Simulation summary

| formula | symmetry | theory | result | measured |
|---|---|---|---|---|
| tetragonal SnCaSe2 | #123 | r2SCAN+rVV10 | density 4.99 g/cm³; energy above competing phases 24 meV/atom; cohesive energy 4.15 eV/atom; states at Fermi level 0.00 per eV per atom | - |
| tetragonal PbMnBa | #129 | DFT (r2SCAN) | density 6.85 g/cm³; cohesive energy 3.15 eV/atom; states at Fermi level 0.066 per eV per atom | - |
| cubic Ni4MnZr | #216 | DFT (r2SCAN) | density 8.24 g/cm³; energy above competing phases -7 meV/atom; cohesive energy 4.97 eV/atom; states at Fermi level 0.61 per eV per atom | - |
| ZrFeSb | Pnma | DFT (PBE) | density 8.11 g/cm³; energy above competing phases 46 meV/atom; cohesive energy 5.04 eV/atom; states at Fermi level 0.68 per eV per atom | - |
| C3O3N3Cl3 | R32 | r2SCAN+D4 | density 1.90 g/cm³; energy above competing phases 319 meV/atom | - |
| HgTlSi5As3 | R3m | r2SCAN+rVV10 | density 5.11 g/cm³; energy above competing phases 113 meV/atom; cohesive energy 3.60 eV/atom | - |
| CsAlF4 | I41/amd | DFT (PBE) | density 2.72 g/cm³; energy above competing phases 29 meV/atom; cohesive energy 4.78 eV/atom | - |
| orthorhombic NbZrAs | #62 | DFT (r2SCAN) | density 7.85 g/cm³; energy above competing phases -97 meV/atom; cohesive energy 5.99 eV/atom; states at Fermi level 0.46 per eV per atom | - |
| orthorhombic Fe5TiSi4 | #71 | DFT (PBE) | density 6.70 g/cm³; energy above competing phases 5 meV/atom; cohesive energy 5.39 eV/atom; states at Fermi level 0.16 per eV per atom | - |
| rhombohedral Tl2LiO2F3 | #166 | r2SCAN+rVV10 | density 6.81 g/cm³; energy above competing phases 247 meV/atom; cohesive energy 3.48 eV/atom | - |
| alpha-chromium tetrafluoride | - | r2SCAN+U+rVV10 | density 3.57 g/cm³; energy above competing phases 9 meV/atom | CrF4 (amorphous): density 2.89 g/cm³ |
| orthorhombic CoGeF8 | #44 | DFT (r2SCAN) | density 4.10 g/cm³; cohesive energy 3.70 eV/atom | - |
| rock-salt ZrS | Fm-3m | r2SCAN+rVV10 | density 5.79 g/cm³; cohesive energy 6.14 eV/atom; states at Fermi level 0.648 per eV per atom | - |
| cubic Co2BeO4 | #227 | DFT (r2SCAN) | density 5.62 g/cm³; energy above competing phases 11 meV/atom; cohesive energy 5.30 eV/atom | - |
| orthorhombic HfMg2O4 | #74 | r2SCAN+rVV10 | density 5.95 g/cm³; energy above competing phases 80 meV/atom; cohesive energy 6.41 eV/atom | - |
| NiMoO4(OH) | P-1 | r2SCAN+U | density 3.96 g/cm³; energy above competing phases 133 meV/atom | - |
| monoclinic In4Sr | #12 | DFT (r2SCAN) | density 5.59 g/cm³; energy above competing phases 115 meV/atom; cohesive energy 2.57 eV/atom; states at Fermi level 0.08 per eV per atom | - |
| MnRuRhAs | P4/nmm | DFT (r2SCAN) | density 10.01 g/cm³; cohesive energy 4.77 eV/atom; states at Fermi level 0.288 per eV per atom | - |
| tetragonal In3Lu2 | #83 | DFT (r2SCAN) | density 9.44 g/cm³; energy above competing phases 12 meV/atom; cohesive energy 3.64 eV/atom; states at Fermi level 0.57 per eV per atom | - |
| LiCo3Rh4 | P-6m2 | DFT (r2SCAN) | density 9.76 g/cm³; energy above competing phases 94 meV/atom; cohesive energy 4.67 eV/atom; states at Fermi level 0.83 per eV per atom | - |
| KZnP | P63/mmc | DFT (r2SCAN) | density 3.10 g/cm³; energy above competing phases -106 meV/atom; cohesive energy 2.50 eV/atom | - |
| cubic AlPtY | #198 | DFT (r2SCAN) | density 7.77 g/cm³; energy above competing phases 178 meV/atom; cohesive energy 5.53 eV/atom; states at Fermi level 0.55 per eV per atom | - |
| Na3YbF6 | P-31c | DFT (r2SCAN) | density 3.99 g/cm³; energy above competing phases 57 meV/atom; cohesive energy 4.44 eV/atom | - |
| hexagonal CoSr3N3 | #176 | DFT (PBEsol) | density 4.78 g/cm³; states at Fermi level 0.56 per eV per atom | - |